Computed values

r2SCAN gives a Ga atom (bonded to 4 O at 1.78 to 1.87 Å) in amorphous InGaZnO₄ cooled from the melt at 270 K/ps (defect-free, quenched sample 7) (remark: such values missed their lab check; a learned potential made the glass) a NQCC C_Q for Ga-71 of 17.2 MHz and a ηQ of 0.82.